{"formula": "first transition state in the aqueous cleavage of the Ge-N bond of GeF3-NH2 (a cluster model of the oxidised surface of a nitride of Ge) by acid hydrolysis with H3O⁺", "case": "3 further explicit waters, etchant at 1 mol/L, associative path; at this point: Ge-O forms", "xc": "B3LYP-D4/C-PCM", "Ge(central)–N(leaving) bond length [Å]": 1.796, "magnitude of the imaginary vibrational frequency [cm⁻¹]": 71, "interatomic distance r(Ge-O) for the developing bond [Å]": 3.413, "attack angle relative to the bond to the leaving group [degrees]": 64}
{"formula": "SiHCl3* → SiCl3* + H* elementary reaction on Si-terminated PtSi ((011) facet, axes b < a < c) with an F precoverage of 5.1 per nm²", "case": "1.58 nm² cell", "xc": "rev-vdW-DF2", "remark": "this method missed its lab check on clean surfaces' barriers", "ETS − EIS, with the adsorbed reactant as initial state [eV]": 0.81, "apparent activation barrier, referenced to the gas-phase reactant [eV]": 0.47}
{"formula": "Si2N2O", "sg": "Cmc21", "case": "Ni on Si's site, net spin 4 μB at charge 0 and 3 μB at charge -1", "xc": "HISS", "remark": "the spin is unsure; such values missed their lab check", "E(q = 0, Req of q = -1) − E(q = 0, Req of q = 0) [eV]": 0.90, "Huang–Rhys factor S for relaxation in charge state 0 from the geometry of charge state -1": 13, "effective vibrational energy ħΩ of the charge 0 state along the 0/-1 configuration coordinate [meV]": 58, "E(q = -1, Req of q = 0) − E(q = -1, Req of q = -1) [eV]": 1.00, "Huang–Rhys factor S for relaxation in charge state -1 from the geometry of charge state 0": 13, "effective vibrational energy ħΩ of the charge -1 state along the 0/-1 configuration coordinate [meV]": 65}
{"formula": "cluster of 6 Zn atoms on the clean (100) surface of distorted cubic TaN", "case": "unreacted with the surface", "xc": "DFT (PBEsol)", "remark": "the same calculation in r2SCAN+rVV10 missed its lab check; a larger cell may hold a lower, longer shape; a soft, vacancy-free slab, unlike the real crystal", "E(heaped or upright) − E(flat-lying) [eV]": 0.42}
{"formula": "amorphous In-Ga-Zn oxide (In:Ga:Zn = 3:1:1)", "case": "O atom (bonded to 1 In and 3 Ga; 2.52 Å from the defect) at an O vacancy (charge 0; the missing O was bonded to 1 In and 2 Ga; nearest metals In at 1.4 Å, Ga at 1.8 Å, Ga at 2.3 Å, In at 3.5 Å and In at 3.5 Å)", "xc": "DFT (r2SCAN)", "remark": "not checked against measurements; a learned potential made the glass; it may ionize in a larger cell; with the core hole its sign may differ", "O 1s BE shift (initial state only) vs. mean O BE of the defect-free film [eV]": 0.20, "initial-state O 1s core-level binding energy shift relative to the same atom in the defect-free structure [eV]": 0.34}
{"formula": "antipolar orthorhombic (Pbca) Hf0.5Zr0.5O2 with Sc on 12.5% of the cation sites and W on 6.25% of the cation sites", "case": "stress-free, one quasi-random Hf13Zr13Sc4W2O64 cell", "xc": "DFT (r2SCAN)", "remark": "not checked against measurements", "min(apc, bpc, cpc) [Å]": 5.010, "intermediate pseudo-cubic cell parameter [Å]": 5.066, "maximum pseudocubic lattice parameter [Å]": 5.232}
{"formula": "bare Co(0001) surface", "case": "surface Co atom (bonded to 9 Co, and to C of the adsorbate; 0.1 Å above the adsorbate-free surface's top heavy atom; one of 2 alike) beside the adsorbed product of the step Co(C5H5)(CO)* → Co(C5H5)* + CO* (earlier: CoCp(CO)2 dissociates at its bond to CO), coverage 1.19 per nm²", "xc": "r2SCAN ΔSCF on r2SCAN+rVV10 geometries", "remark": "its lab check passed, but had no case like this; the product may have lower forms; about the mean of a spin-split line", "EB(Co 2p3/2) − EB(substrate Co 2p3/2) [eV]": 0.36, "initial-state contribution to the Co 2p3/2 core-level shift relative to the substrate peak [eV]": 0.01, "final-state contribution to the Co 2p3/2 core-level shift relative to the substrate peak [eV]": 0.35}
{"formula": "4H-SiC", "case": "Pt_i, 4H polytype, neutral, averaged over directions", "xc": "HSE06 (partly with r2SCAN force constants) + T-matrix and Boltzmann transport", "remark": "the same calculation in r2SCAN missed its lab check; from a small supercell, whose images affect the defect strongly", "κ_lat(300 K) at a defect concentration of 1×10¹⁷ cm⁻³ [W/m-K]": 464, "lattice thermal conductivity (LTC) with 1 × 10^18 defects/cm^3 at T = 300 K [W/m-K]": 417, "lattice thermal conductivity at 300 K for a defect concentration of 1 × 10¹⁹ cm⁻³ [W/m-K]": 270, "κ_latt(300 K) at a defect concentration of 1×10²⁰ cm⁻³ [W/m-K]": 98.6}
{"formula": "adlayer of atomic Ni on Ni/Si-terminated NiSi(010) (axes b < a < c)", "case": "1.16 nm² cell", "xc": "r2SCAN+rVV10//rev-vdW-DF2", "remark": "not checked against measurements; the surface itself rearranges; may be far too high, as forms that rebuild the surface were set aside", "adsorbate formation energy averaged over the layer, 17.3 nm⁻², taking Ni(s) as the zero of energy for Ni [eV]": 0.03}
{"formula": "reaction Ir(MeCp)(cod)* → Ir(cyclo[CCH2CH2CHCHCH2CH2CH])(MeCp)* + H* on Ir(211) precovered with 1.1 (MeCp) per nm²", "case": "1.82 nm² cell, cod: 1,5-cyclooctadiene", "xc": "optB88-vdW//rev-vdW-DF2", "remark": "the same calculation in rev-vdW-DF2 missed its lab check on clean surfaces' barriers; it binds differently on the clean surface", "transition-state destabilisation relative to the clean surface, both energies referenced to the gas (positive = less stable) [eV]": 0.51}
{"formula": "monoclinic HfO2", "sg": "P2_1/c", "case": "C_O-Sn_Hf associate, on the O site with 3 Hf neighbours at a mean 2.08 Å, net spin 1 μB at charge +1 and 2 μB at charge 0", "xc": "DD-r2SCAN", "remark": "one charge is never the lowest (negative U); the spin is unsure; such values missed their lab check", "E(q = +1, Req of q = 0) − E(q = +1, Req of q = +1) [eV]": 2.38}
{"formula": "transition state for the gas-phase protolysis reaction CrO2Cl2 + N2H4 → CrO2(NH2NH)Cl + HCl", "case": "singlet path", "xc": "ωB97X-D3(BJ)", "r(Cr–Cl) for the bond being broken [Å]": 3.08, "bond order (Mayer) of the Cr–Cl bond undergoing cleavage": 0.22, "r(H–N) for the bond being broken [Å]": 1.06, "bond order (Mayer) of the H–N bond undergoing cleavage": 0.77, "Cr···N separation in the nascent bond [Å]": 1.97, "forming-bond Cr-N Mayer BO": 1.18}
{"formula": "Si(100)-(2×1):H (one H per dimer atom)", "case": "reaction Si-H* + SiH2(NHtBu)2 → Si-NHtBu* + SiH3(NHtBu) (ligand's swap with surface hydrogen), 1.18 nm² cell", "xc": "r2SCAN+rVV10", "TS bond length of the new Si-N bond [Å]": 1.90, "TS bond length of the new Si-H bond [Å]": 1.70, "saddle-point distance R(Si···H) of the bond broken in the reaction [Å]": 1.94, "saddle-point distance R(Si···N) of the bond broken in the reaction [Å]": 1.97}
{"formula": "breaking of the Si-Ge bond in a cluster model of SiGe, Si(OH)2F-GeH3, on reaction with HF2⁻ in the aqueous phase", "case": "3 further explicit waters, etchant at 1 mol/L, associative path", "xc": "ωB97M-V/SMD//B3LYP-D4", "remark": "this method missed its lab check; ωB97M-V's barriers for Ge and SiGe are far above those from measured etch rates", "gas-phase electronic energy term in the Gibbs free energy barrier ΔG‡ at 25 °C [kJ mol⁻¹]": -121.3, "continuum solvation component of the Gibbs free energy barrier at 25 °C [kJ mol⁻¹]": 99.7, "zero-point energy contribution to the Gibbs free energy of activation at 25 °C [kJ mol⁻¹]": 9.6, "finite-temperature enthalpy correction to the Gibbs free energy barrier (without ZPVE) at 25 °C [kJ mol⁻¹]": -1.6, "−TΔS contribution to ΔG‡ at 25 °C [kJ mol⁻¹]": 54.3}
{"formula": "cubic BAs", "sg": "F-43m", "case": "Ca_B", "xc": "r2SCAN with HSE06 band edges", "remark": "this method missed its lab check", "q_max (stable charge states) [e]": 1, "minimum stable charge state [e]": -1}
{"formula": "a-SiO2 functionalized with OH at 4.1 groups/nm²", "case": "C atom (in C8H11O2Si; bonded to H and 2 C; one of 5 alike) of the adsorbed product of the step O-H* + SiPh(OMe)3 → O-SiPh(OMe)2* + MeOH, coverage 0.69 per nm²", "xc": "r2SCAN ΔSCF on r2SCAN+rVV10 geometries", "remark": "not checked against measurements; one small patch, and a learned potential made the glass; the surface is metastable, as it has a lower form; the product may have lower forms", "core-level C 1s binding-energy shift (relative to C bonded to H and 2 C in gaseous SiPh(OMe)3, a mean over 2 such atoms) [eV]": -0.31, "initial-state part of the C 1s shift (relative to C bonded to H and 2 C in gaseous SiPh(OMe)3, a mean over 2 such atoms) [eV]": 0.31, "final-state (screening) part of the C 1s shift (relative to C bonded to H and 2 C in gaseous SiPh(OMe)3, a mean over 2 such atoms) [eV]": -0.62}